Calculated properties

a free-standing (100) slab of polar orthorhombic (Pca21) Hf₀.₅Zr₀.₅O₂ with 6 cation layers (polarized along c, alternating planes of hafnium and zirconium, 2 oxygen per 26 Å² of each face exchanged one-to-one for NH) was studied in r2SCAN+rVV10 (remark: not checked against measurements; the bare film is only metastable), where its formation energy per NH replacing one O of the pristine slab, using NH₃ and producing H₂O (negative if favorable) equals 1.084 eV.
a free-standing (112) film of 8 cation layers cut from tetragonal (P42/nmc) ZrO2 (indexed on a 3.6 × 3.6 × 5.2 Å cell, with 1 × (O replaced by NH) on each face per 37 Å² cell) was studied in PBEsol on r2SCAN+rVV10 geometries (remark: not checked against measurements; the bare film is only metastable), where its formation energy per NH replacing one O of the pristine slab, using NH₃ and producing H₂O (negative if favorable) equals 0.774 eV.